transition-state theory on rev-vdW-DF2//r2SCAN+rVV10 gives the reaction O-H* + MoCl5 → O-MoCl4* + HCl on amorphous SiO₂ surface bearing 4.1 OH groups per nm² (1.45 nm² cell, gas at 10 Pa) (remark: this method missed its lab check on sticking probabilities; a lower path may exist; one patch of a glass that a learned potential made; the slab has a lower form) a lg(r_net / s⁻¹) per site, competing pathways excluded, T = 150 °C of 2.9, a lg(r_net / s⁻¹) per site, competing pathways excluded, T = 250 °C of 2.2, a lg(r_net / s⁻¹) per site, competing pathways excluded, T = 350 °C of 1.7 and a lg(r_net / s⁻¹) per site, competing pathways excluded, T = 450 °C of 1.4.